Calculated properties

Within DFT (r2SCAN), Zr$_3$B$_4$Se (P$\bar{6}$m2, hexagonal) (spin-orbit: if heavy) is found to have an electrical resistivity due to phonon scattering at 300 K in the direction of highest conductivity (r²SCAN plus any spin-orbit coupling correction) of 10.48 uOhm cm, a maximum-to-minimum directional resistivity ratio from r2SCAN with any spin-orbit coupling correction of 1.58, a ρ$_{ph}$(77 K) from Ziman's formula (r2SCAN, with any SOC correction) of 0.85 uOhm cm, a phonon-limited TCR at 300 K (r2SCAN, including any SOC correction) of 0.460 % per K, an electron mean free time in the Drude model at 300 K of 38.5 fs and an intraband plasma energy at the r2SCAN level of 3.26 eV. Within DFT (r2SCAN), Zr2AsP (P63/mmc) (spin-orbit: if heavy) is found to have an electrical resistivity due to phonon scattering at 300 K in the direction of highest conductivity (r²SCAN plus any spin-orbit coupling correction) of 23.04 uOhm cm, a maximum-to-minimum directional resistivity ratio from r2SCAN with any spin-orbit coupling correction of 1.56, a phonon contribution to the electrical resistivity at 77 K (Ziman formula) of 3.34 uOhm cm, a phonon-limited TCR at 300 K (r2SCAN, including any SOC correction) of 0.379 % per K, a Drude momentum relaxation time of electrons at 300 K in r2SCAN, with any spin-orbit coupling correction included of 20.9 fs and a plasma frequency (r2SCAN, with any SOC correction) of 2.99 eV. ZrMgSc2B4N2 (R-3m, rhombohedral) (spin-orbit: if heavy) was studied in DFT (r2SCAN), where its electrical resistivity due to phonon scattering at 300 K in the direction of highest conductivity (r²SCAN plus any spin-orbit coupling correction) equals 8.48 uOhm cm, its maximum-to-minimum directional resistivity ratio from r2SCAN with any spin-orbit coupling correction equals 16.59, its ρ$_{ph}$(77 K) from Ziman's formula (r2SCAN, with any SOC correction) equals 0.42 uOhm cm, its temperature coefficient of the phonon-limited resistivity at 300 K equals 0.560 % per K, its Drude momentum relaxation time of electrons at 300 K in r2SCAN, with any spin-orbit coupling correction included equals 40.7 fs and its plasma frequency (r2SCAN, with any SOC correction) equals 3.12 eV. Be$_{12}$BC$_5$ (P$\bar{3}$m1, trigonal) (spin-orbit: if heavy) was studied in DFT (r2SCAN), where its electrical resistivity due to phonon scattering at 300 K in the direction of highest conductivity (r²SCAN plus any spin-orbit coupling correction) equals 21.67 uOhm cm, its maximum-to-minimum directional resistivity ratio from r2SCAN with any spin-orbit coupling correction equals 1.31, its ρ$_{ph}$(77 K) from Ziman's formula (r2SCAN, with any SOC correction) equals 0.29 uOhm cm, its phonon-limited TCR at 300 K (r2SCAN, including any SOC correction) equals 0.641 % per K, its Drude momentum relaxation time of electrons at 300 K in r2SCAN, with any spin-orbit coupling correction included equals 24.9 fs and its plasma frequency (r2SCAN, with any SOC correction) equals 2.89 eV.